Task: estimate the r2SCAN+rVV10 result for the reaction Si-O + HCl → Si-Cl + H-O of one molecule with one Si-O bond in amorphous-phase SiO2 (before reaction, molecule adjacent to a single bond of length 1.62 Å selected for low TS energy, target Si bound to 4 O, departing O bound to 2 Si with a bond angle of 128°) (remark: a learned potential made the glass).
Answer: Bader charge of the attacked Si 3.26 e, Bader charge of the leaving O -1.62 e, Bader charge of the molecule's Cl -0.32 e and Bader charge of the transferred H 0.33 e

Q: What does r2SCAN+rVV10 give for the reaction Si-C + H2O → Si-OH + H-C of one molecule with one Si-C bond in non-crystalline SiCN hydrogenated to 21 at.% H (cell formula Si46N32C26H28) (at one 1.91 Å bond picked for a low product, with the attacked Si bonded to 2 N and 2 C, and the leaving C to 1 H and 3 Si at angles of 84°, 114° and 122° to the bond, at the transition state) (remark: the glass is a bond-switching model)?
A: The Bader charge of the attacked Si is 2.99 e, the Bader charge of the leaving C is -1.95 e, the Bader charge of the molecule's O is -1.40 e and the Bader charge of the transferred H is 0.58 e.

Q: What does r2SCAN+rVV10 give for the reaction Si-O + CH3OH → Si-OCH3 + H-O of one molecule with one Si-O bond in organosilicate glass (SiCOH) with two methyl groups to three Si (modelled as Si27C18O45H54) (at one 1.62 Å bond picked as typical, with the attacked Si bonded to 3 O and 1 C, and the leaving O to 2 Si at an angle of 150° to the bond, in the product) (remark: the glass is a bond-switching model)?
A: The Bader charge of the attacked Si is 3.14 e, the Bader charge of the leaving O is -1.47 e, the Bader charge of the molecule's O is -1.38 e and the Bader charge of the transferred H is 0.66 e.

Task: estimate the r2SCAN+rVV10 result for the reaction Si-CH3 + H2 → Si-H + CH4 of one molecule with one Si-CH3 bond in hydrogenated amorphous silicon carbide (a-SiC:H, 42 at.% H, Si40C44H60 cell) (at one 1.86 Å bond picked as typical, with the attacked Si bonded to 4 C, and the leaving C to 3 H and 1 Si at angles of 107°, 113° and 114° to the bond, before the molecule comes) (remark: the glass is a bond-switching model).
Answer: Bader charge of the attacked Si 2.75 e and Bader charge of the leaving C -0.76 e

Q: What does r2SCAN+rVV10 give for the reaction Si-H + H2S → Si-SH + H2 of one molecule with one Si-H bond in non-crystalline SiCN hydrogenated to 39 at.% H (cell formula Si36N22C28H54) (at one 1.5 Å bond picked for a low product, with the attacked Si bonded to 1 H, 1 N and 2 C, and the leaving H to 1 Si, at the transition state) (remark: the glass is a bond-switching model)?
A: The Bader charge of the attacked Si is 2.76 e, the Bader charge of the leaving H is -0.43 e, the Bader charge of the molecule's S is -0.41 e and the Bader charge of the transferred H is 0.20 e.

Q: What does r2SCAN+rVV10 give for the reaction Si-O + NH3 → Si-NH2 + H-O of one molecule with one Si-O bond in a-SiO2 (1 OH per 6 Si, Si36O75H6 supercell) (single representative site in the absence of the molecule, bond length 1.61 Å, bond angle 134° at O, nearest neighbors 4 O for the attacked Si and 2 Si for the leaving O) (remark: the glass is a bond-switching model)?
A: The Bader charge of the attacked Si is 3.27 e and the Bader charge of the leaving O is -1.63 e.

Task: estimate the r2SCAN+rVV10 result for the reaction Si-O + H2O → Si-OH + H-O of one molecule with one Si-O bond in amorphous CaMgSi2O6 (at one 1.7 Å bond picked for a low transition state, with the attacked Si bonded to 5 O, and the leaving O to 2 Si at an angle of 126° to the bond, in the product) (remark: a learned potential made the glass; other bonds change too).
Answer: Bader charge of the attacked Si 3.24 e, Bader charge of the leaving O -1.51 e, Bader charge of the molecule's O -1.47 e and Bader charge of the transferred H 0.67 e

Task: estimate the r2SCAN+rVV10 result for the reaction Si-O + NH3 → Si-NH2 + H-O of one molecule with one Si-O bond in OSG (SiCOH) with one methyl group per three Si atoms (modeled as Si30C10O55H30) (initial structure without the molecule, one site selected for a low TS, d(Si–O) = 1.62 Å, ∠Si–O–Si = 122°, neighbors: 4 O (attacked Si), 2 Si (leaving O)) (remark: the glass is a bond-switching model).
Answer: Bader charge of the attacked Si 3.26 e and Bader charge of the leaving O -1.63 e

Task: estimate the r2SCAN+rVV10 result for the reaction Si-O + HF → Si-F + H-O of one molecule with one Si-O bond in amorphous-phase Zn2SiO4 (at one 1.65 Å bond picked as typical, with the attacked Si bonded to 4 O, and the leaving O to 1 Si and 2 Zn at angles of 117° and 134° to the bond, at the transition state) (remark: a learned potential made the glass; other bonds change too; the highest of 3 saddles).
Answer: Bader charge of the attacked Si 3.21 e, Bader charge of the leaving O -1.31 e, Bader charge of the molecule's F -0.87 e and Bader charge of the transferred H 0.63 e

Q: What does r2SCAN+rVV10 give for the reaction Si-O + HF → Si-F + H-O of one molecule with one Si-O bond in amorphous Si28B6P4O75 (BPSG, 3 B : 2 P : 14 Si) (in the product state after cleavage of one typical Si–O bond (length 1.61 Å, Si–O–Si angle 150°, Si center bound to 4 O, departing O to 2 Si)) (remark: the glass is a bond-switching model)?
A: The Bader charge of the attacked Si is 3.28 e, the Bader charge of the leaving O is -1.45 e, the Bader charge of the molecule's F is -0.85 e and the Bader charge of the transferred H is 0.66 e.

Task: estimate the r2SCAN+rVV10 result for the reaction Si-C + HCl → Si-Cl + H-C of one molecule with one Si-C bond in Si32C16O48H32 model of organosilicate glass (SiCOH) in which one bridge in four is CH2 (molecule alongside one representative 1.84 Å linkage but not yet reacted, for attack on Si (linked to 3 O, 1 C) with C leaving (linked to 2 H, 2 Si, at 105°/106°/132° to the bond)) (remark: the glass is a bond-switching model).
Answer: Bader charge of the attacked Si 3.15 e, Bader charge of the leaving C -1.48 e, Bader charge of the molecule's Cl -0.34 e and Bader charge of the transferred H 0.34 e

Q: What does r2SCAN+rVV10 give for the reaction Si-H + H2S → Si-SH + H2 of one molecule with one Si-H bond in hydrogenated amorphous silicon nitride (SiN:H) with 20% H (modelled as Si44N62H26) (at one 1.47 Å bond picked for a low transition state, with the attacked Si bonded to 1 H and 3 N, and the leaving H to 1 Si, before the molecule comes) (remark: the glass is a bond-switching model)?
A: The Bader charge of the attacked Si is 2.96 e and the Bader charge of the leaving H is -0.66 e.

Q: What does r2SCAN+rVV10 give for the reaction Si-O + HCl → Si-Cl + H-O of one molecule with one Si-O bond in fluorosilicate glass (SiOF) with 7 atomic percent fluorine (model composition Si36F8O68) (in the final state after cleaving one typical 1.6 Å bond of a 136° Si–O–Si bridge, attacked Si center with 3 O and 1 F ligands, leaving O linked to 2 Si) (remark: the glass is a bond-switching model)?
A: The Bader charge of the attacked Si is 3.20 e, the Bader charge of the leaving O is -1.48 e, the Bader charge of the molecule's Cl is -0.74 e and the Bader charge of the transferred H is 0.67 e.

Task: estimate the r2SCAN+rVV10 result for the reaction Si-O + H2O → Si-OH + H-O of one molecule with one Si-O bond in amorphous Si4O5N2 (at one 1.64 Å bond picked for a low transition state, with the attacked Si bonded to 3 O and 1 N, and the leaving O to 2 Si at an angle of 94° to the bond, with the molecule beside it, before it reacts) (remark: a learned potential made the glass).
Answer: Bader charge of the attacked Si 3.21 e, Bader charge of the leaving O -1.61 e, Bader charge of the molecule's O -1.26 e and Bader charge of the transferred H 0.63 e

Q: What does r2SCAN+rVV10 give for the reaction Si-C + H2 → Si-H + H-C of one molecule with one Si-C bond in a-SiOC (9 at.% C, H-free, Si42C10O64 supercell) (at one 1.89 Å bond picked as typical, with the attacked Si bonded to 3 O and 1 C, and the leaving C to 4 Si at angles of 107°, 114° and 117° to the bond, with the molecule beside it, before it reacts) (remark: the glass is a bond-switching model)?
A: The Bader charge of the attacked Si is 3.14 e, the Bader charge of the leaving C is -2.74 e, the Bader charge of the molecule's attacking H is -0.01 e and the Bader charge of the transferred H is 0.02 e.

Q: What does r2SCAN+rVV10 give for the reaction Si-Si + HF → Si-F + H-Si of one molecule with one Si-Si bond in a-Si:H with C_H = 10 at.% (simulation cell: H12Si108) (at one 2.37 Å bond picked as typical, with the attacked Si bonded to 4 Si, and the leaving Si to 4 Si at angles of 90°, 96° and 116° to the bond, in the product) (remark: a learned potential made the glass)?
A: The Bader charge of the attacked Si is 0.62 e, the Bader charge of the leaving Si is 0.70 e, the Bader charge of the molecule's F is -0.91 e and the Bader charge of the transferred H is -0.66 e.

Q: What does r2SCAN+rVV10 give for the reaction Si-N + NH3 → Si-NH2 + H-N of one molecule with one Si-N bond in SiOCN glass (H atomic fraction 11%, model stoichiometry Si40O40N18C10H14) (at one 1.8 Å bond picked for a low transition state, with the attacked Si bonded to 1 O, 2 N and 1 C, and the leaving N to 3 Si at angles of 111° and 131° to the bond, before the molecule comes) (remark: the glass is a bond-switching model)?
A: The Bader charge of the attacked Si is 3.03 e and the Bader charge of the leaving N is -2.29 e.

Task: estimate the r2SCAN+rVV10 result for the reaction Si-N + NH3 → Si-NH2 + H-N of one molecule with one Si-N bond in SiBCN glass (H atomic fraction 8%, model stoichiometry Si28B24N54C8H10) (at one 1.71 Å bond picked for a low transition state, with the attacked Si bonded to 2 N and 1 C, and the leaving N to 3 Si at angles of 112° and 114° to the bond, in the product) (remark: the glass is a bond-switching model; the attacked bond doesn't fully break).
Answer: Bader charge of the attacked Si 2.96 e, Bader charge of the leaving N -1.98 e, Bader charge of the molecule's N -1.67 e and Bader charge of the transferred H 0.43 e

Q: What does r2SCAN+rVV10 give for the reaction Si-O + HF → Si-F + H-O of one molecule with one Si-O bond in amorphous SiOₓ with x = 1.75 (modelled as Si40O70) (at one 1.63 Å bond picked for a low transition state, with the attacked Si bonded to 4 O, and the leaving O to 2 Si at an angle of 119° to the bond, before the molecule comes) (remark: the glass is a bond-switching model)?
A: The Bader charge of the attacked Si is 3.26 e and the Bader charge of the leaving O is -1.63 e.

Task: estimate the r2SCAN+rVV10 result for the reaction Si-O + NH3 → Si-NH2 + H-O of one molecule with one Si-O bond in organosilicate glass (SiCOH) with CH3/Si = 1 (Si22C22O33H66 model) (at one 1.65 Å bond picked for a low transition state and for a low product, with the attacked Si bonded to 3 O and 1 C, and the leaving O to 2 Si at an angle of 128° to the bond, before the molecule comes) (remark: the glass is a bond-switching model).
Answer: Bader charge of the attacked Si 3.14 e and Bader charge of the leaving O -1.64 e

Task: estimate the r2SCAN+rVV10 result for the reaction Si-O + H2O → Si-OH + H-O of one molecule with one Si-O bond in a-SiO_x with x = 1.5 (simulation cell: Si44O66) (at one 1.63 Å bond picked for a low product, with the attacked Si bonded to 4 O, and the leaving O to 2 Si at an angle of 153° to the bond, before the molecule comes) (remark: the glass is a bond-switching model).
Answer: Bader charge of the attacked Si 3.27 e and Bader charge of the leaving O -1.64 e

Task: estimate the r2SCAN+rVV10 result for the reaction Si-N + H2 → Si-H + H-N of one molecule with one Si-N bond in amorphous Si3N4 (at one 1.79 Å bond picked for a low transition state, with the attacked Si bonded to 4 N, and the leaving N to 3 Si at angles of 108° and 123° to the bond, before the molecule comes) (remark: a learned potential made the glass).
Answer: Bader charge of the attacked Si 3.03 e and Bader charge of the leaving N -2.29 e

Q: What does r2SCAN+rVV10 give for the reaction Si-O + HF → Si-F + H-O of one molecule with one Si-O bond in amorphous-phase Hf2Si2O5N2 (at one 1.63 Å bond picked as typical, with the attacked Si bonded to 1 O and 3 N, and the leaving O to 2 Si at an angle of 132° to the bond, before the molecule comes) (remark: a learned potential made the glass)?
A: The Bader charge of the attacked Si is 3.12 e and the Bader charge of the leaving O is -1.64 e.

Task: estimate the r2SCAN+rVV10 result for the reaction Si-O + H2 → Si-H + H-O of one molecule with one Si-O bond in amorphous-phase Si2N2O (at one 1.64 Å bond picked as typical, with the attacked Si bonded to 1 O and 3 N, and the leaving O to 2 Si at an angle of 157° to the bond, before the molecule comes) (remark: a learned potential made the glass).
Answer: Bader charge of the attacked Si 3.13 e and Bader charge of the leaving O -1.64 e